crystal; space group; theory; result
orthorhombic lead gallium sulfide Pb₂Ga₂S₅; No. 61; DFT-r2SCAN; calculated bandgap energy 2.27 eV
Cd5ZnO6; C2/m; r²SCAN shifted to the HSE06 gap; "n∞ 2.26; electronic dielectric constant 5.09; RI at 589 nm 2.43; birefringence in the long-wavelength limit 0.003; Δn(589 nm) 0.009; lowest photon energy with direct absorption coefficient α_dir ≥ 1 μm⁻¹ 2.42 eV"